First-principles data

r²SCAN run on rhombohedral La2OSeF2 (R-3m, no. 166), temperature: 300 K finished: phonon thermal conductivity along the a axis = 4.0 W/m-K, b-direction phonon thermal conductivity kph = 4.0 W/m-K, κL,c = 2.3 W/m-K
r2SCAN+U run on BiCrSbO6 (P42nm), at 600 K finished: phonon thermal conductivity along the a axis = 4.2 W/m-K, b-direction phonon thermal conductivity kph = 4.2 W/m-K, κL,c = 3.9 W/m-K
r²SCAN run on orthorhombic MgCd2S3 (Imm2, no. 44), temperature: 300 K finished: lattice thermal conductivity = 8.8 W/m-K, kL (no isotope scattering) = 9.1 W/m-K, phonon thermal conductivity κph in grains of size 100 nm = 4.0 W/m-K, lattice contribution to the thermal diffusivity = 5.7 mm²/s, constant-volume volumetric heat capacity ρc_v = 1.55 MJ/(m³ K), heat-capacity-weighted anharmonic linewidth (% of frequency) = 1.3
r2SCAN+U run on monoclinic ZrVO4 (P2/c, no. 13), temperature: 600 K finished: lattice thermal conductivity = 4.6 W/m-K, kL (no isotope scattering) = 4.6 W/m-K, phonon thermal conductivity κph in grains of size 100 nm = 3.9 W/m-K, lattice contribution to the thermal diffusivity = 1.3 mm²/s, constant-volume volumetric heat capacity ρc_v = 3.64 MJ/(m³ K), heat-capacity-weighted anharmonic linewidth (% of frequency) = 4.0